Calculated properties

r2SCAN predicts that PbTc2O6 in R-3m has a 6s-projected electron count per Pb site in the occupied bands of 1.8, a DOS-weighted average of E − E_F over occupied Pb 6s states of -7.05 eV, a 6p-projected electron count per Pb site in the occupied bands of 0.9, a DOS-weighted average of E − E_F over occupied Pb 6p states of -4.34 eV, a 4d-projected electron count per Tc site in the occupied bands of 4.6 and a DOS-weighted average of E − E_F over occupied Tc 4d states of -4.56 eV.